Calculated properties

* α-PbO2-type TiO2 with 1 Dy and 1 Ta both substituting for Ti per 16 formula units, stress-free, lowest-energy arrangement identified: r2SCAN+rVV10 (remark: this method missed its lab check; the rutile cell can't hold a distortion that may lower it; these methods wrongly put other TiO2 phases below rutile; the α-PbO2-type cell's phonons weren't tested) energy relative to the rutile phase -53.7 meV per formula unit
* amorphous indium gallium zinc oxide with an atomic ratio of In:Ga:Zn = 1:3:2, O atom (neighbours Ga at 1.85 Å (which has 4 O), Ga at 1.90 Å (4 O), Zn at 1.92 Å (4 O); 2.28 Å from the defect) at an O vacancy (charge 0; the missing O was bonded to 1 In, 1 Ga and 2 Zn; nearest metals In at 1.5 Å, Zn at 1.8 Å, Ga at 2.0 Å, Zn at 2.5 Å and Ga at 3.6 Å): r2SCAN with half a core hole (remark: such values missed their lab check; a learned potential made the glass) shift of the onset of the O K-edge absorption (relative to the same atom without the defect) -0.47 eV, shift of the centroid of the O K-edge absorption (relative to the same atom without the defect) -0.24 eV
* amorphous In-Ga-Zn oxide (In:Ga:Zn = 2:1:2), Ga atom (bonded to 4 O; 3.86 Å from the defect) at an O vacancy holding one H (charge +1; as H on metal; the missing O was bonded to 1 In, 1 Ga and 1 Zn; nearest metals Ga at 1.7 Å, In at 2.3 Å, Zn at 2.4 Å, In at 3.3 Å and Zn at 3.3 Å): LAK on r2SCAN geometries (remark: such values missed their lab check; a learned potential made the glass) quadrupole coupling C_Q of ⁷¹Ga 27.0 MHz
* Pca21 Hf0.5Zr0.5O2 with Se replacing 3.12% of the anions, mechanically free, single SQS configuration Hf16Zr16O62Se2, uniform polarization flip, spacer layers turn polar and polar layers turn into spacers: DFT (LDA) (remark: not checked against measurements) energy of the reversed state relative to the start, with the dopants left in place 48.5 meV per formula unit, spontaneous polarization (half the charge switched along c) 62.4 μC/cm²
* ordered Hf0.5Zr0.5O2 (Pc, No. 7), Sc-on-Hf substitution neighboring a Ga-on-Hf substitution (ScHf–GaHf), polar orthorhombic phase, Hf and Zr in alternate (001) planes, charge -1, spin 1/2, about C1 symmetry, nucleus: O with 1 Hf at 2.03 Å, 1 Ga at 2.06 Å and 1 Zr at 2.15 Å, 2.52 Å from the atom with the most spin: hybrid DFT (HSE06) (remark: this charge is never the stable one) isotropic ¹⁷O hyperfine coupling a -17.6 MHz, axial ¹⁷O hyperfine coupling b (A∥ = a + 2b) -15.3 MHz, quadrupole coupling eQVzz/h of ¹⁷O -2.05 MHz, field-gradient asymmetry η 0.45, net spin on the atom (in its Voronoi cell) 0.087 electrons, net s spin on the atom (in its PAW sphere) 0.003 electrons
* the reaction (CH3)2NNH2* → N(CH3)2* + NH2* on Ru(0001) precovered with 9.8 O per nm², 1.02 nm² cell: optB88-vdW//rev-vdW-DF2 (remark: the same calculation in rev-vdW-DF2 missed its lab check on clean surfaces' barriers; any barrier to entering the layer is left out) energy of the transition state relative to the gas-phase reactant -1.41 eV
* a 3-atom Sb cluster on bare CoSi2(111), ending in a Si-Co-Si trilayer, lowest form found, unreacted with the surface: r2SCAN+rVV10 (remark: this method missed its lab check) binding energy per atom against isolated adatoms (positive if bound) -0.17 eV, energy to detach one atom as an isolated adatom 0.02 eV, binding energy per atom against free atoms (positive if bound) 3.84 eV
* NH3(ads) → NH2(ads) + H(ads) on Mo(321) at an I precoverage of 6.3 nm⁻², A = 1.11 nm²: harmonic transition-state theory on RPBE//rev-vdW-DF2 (remark: the barrier may be too high, as the path starts above the reactants' lowest state; the layer rearranges into a higher form than its reference, and a lower one may exist) log10 of the forward rate constant in s⁻¹ (200 °C) -0.7, log10 of the forward rate constant in s⁻¹ (300 °C) 1.5, log10 of the forward rate constant in s⁻¹ (400 °C) 3.0, log10 of the backward rate constant in s⁻¹ (300 °C, per site at unit coverages) -2.9
* the reaction Rh(acac)(cod)* → Rh(CH3C(O)CHC(CH2)O)(cod)* + H* on Rh(211) precovered with 11.2 B per nm², 1.78 nm² cell, acac: acetylacetonate, cod: 1,5-cyclooctadiene: rev-vdW-DF2 (remark: this method missed its lab check on clean surfaces' barriers; the surface itself rearranges) activation barrier from the adsorbed reactant 0.53 eV, energy of the transition state relative to the gas-phase reactant -2.47 eV
* bilayer of GaSe-type GaInS2 (S-In-Ga-S from the bottom) on GaSe in AbbA BaaB stacking, stacking order: bottom → top, anions: uppercase, in-plane lattices: strained to match: rev-vdW-DF2 with spin-orbit coupling (remark: not checked against measurements) calculated band gap 1.04 eV
* 4H-SiC (P63mc, No. 186), Ti-on-Si substitution neighboring a Si-on-C antisite defect (TiSi–SiC), 4H polytype, charge -1, spin 1/2, on the quasi-cubic site of C and the quasi-cubic site of Si, about Cs symmetry, nucleus: Ti with 4 C at 1.98 to 2.36 Å and 3 Si at 2.35 to 2.64 Å, part of the defect and with the most spin: PBEsol on HSE06 geometries (remark: transition-metal guests' couplings missed their lab check; the orbital term is left out, and may be large) axial ⁴⁷Ti hyperfine coupling b (A∥ = a + 2b) 6.33 MHz
* cubic Si (Fd-3m, No. 227), copper replacing silicon at the Shockley partial of 90° character, Burgers vector 1/6⟨112⟩, line along ⟨110⟩, glide plane (111), core structure: glide set, with the double-period reconstruction, one defect per 15.4 Å of line: DFT (r2SCAN) (remark: this method missed its lab check) binding energy to the dislocation (positive if they attract, Fermi level 0.07 eV above the valence band) 1.12 eV, binding energy to the dislocation (positive if they attract, Fermi level 0.59 eV above the valence band) 1.37 eV
* non-defective Si-O bond near the interface of a HfO2/SiO2 bilayer on Si(110), 1.0 Å into the amorphous SiO2 from interface 1, the upper (110) face of Si against SiO2, total charge 0, reaction: among the atoms of Si-O + H2O, a step that breaks O-H and forms O-H, O-Hf and Si-O: HISS (remark: one path at one site in one model; a more direct path may be much lower; an end point may not be fully relaxed; may include a change elsewhere in the stack; not checked against measurements) energy of the transition state relative to the neutral site alone and H2O in the gas 1.09 eV
* amorphous indium gallium zinc oxide with an atomic ratio of In:Ga:Zn = 4:1:1, In atom (bonded to 5 O; to 6 O without the defect; 2.57 Å from the defect) at an O vacancy holding two H (charge +2; as one H on metal and a hydroxyl; the missing O was bonded to 4 In; nearest metals In at 2.1 Å, In at 2.3 Å, In at 2.5 Å, In at 2.6 Å and Ga at 3.3 Å): HSE06 on r2SCAN geometries (remark: such values missed their lab check, which had only other elements; a learned potential made the glass) quadrupole coupling C_Q of ¹¹⁵In -304 MHz
* amorphous In-Ga-Zn oxide (In:Ga:Zn = 3:2:1), O atom (bonded to 1 In and 2 Ga; to 2 In and 2 Ga without the defect; 2.29 Å from the defect) at an O vacancy (charge 0; the missing O was bonded to 1 In and 2 Ga; nearest metals Ga at 1.5 Å, In at 1.9 Å, Ga at 2.2 Å, Ga at 3.4 Å and Ga at 3.5 Å): LAK on r2SCAN geometries (remark: such values missed their lab check; a learned potential made the glass) quadrupole coupling C_Q of ¹⁷O 5.33 MHz
* Lu-doped monoclinic HfO2 (P21/c) with Lu on 6.25% of cation sites and charge-compensating vacancies on 1.56% of O sites, epitaxially strained to the (001) plane of the polar phase at +2% biaxial strain, in its own lowest-energy orientation, single Hf30Lu2O63 SQS: DFT-PBEsol (remark: not checked against measurements) shortest edge of the pseudocubic cell 5.129 Å, middle edge of the pseudocubic cell 5.131 Å, longest edge of the pseudocubic cell 5.340 Å